First-principles data

formula & symmetry & case & method & remark & defect formation energy [eV] \\
\hline
MnFe$_2$Co$_3$Ni$_6$ & P2/m, no. 10 & neutral iron-on-cobalt antisite (next to 2 Co, 2 Fe, 2 Mn and 6 Ni), 24 atoms per supercell, pure elements as reference & SevenNet-0 (machine-learned potential) & - & 0.1 \\
Sc$_2$Ag$_2$SnS$_6$ & C2/m, no. 12 & neutral sulfur-on-silver antisite, 33 atoms per supercell, pure elements as reference & DFT (PBEsol) & doubtful: this method may have relaxed the cell to another structure than the given one & 1.8 \\
Cu$_2$FeSiSe$_4$ & Fmm2, no. 42 & neutral selenium vacancy (site 1 of 2), 32 atoms per supercell, pure elements as reference & vdW-DF2 & doubtful: it includes the strain energy of another functional's geometry & 0.4 \\
Ti$_2$Pd$_2$Au$_2$InAl & P$\bar{4}$m2, no. 115 & neutral indium-on-aluminum antisite, 32 atoms per supercell, pure elements as reference & r2SCAN meta-GGA & - & 0.6 \\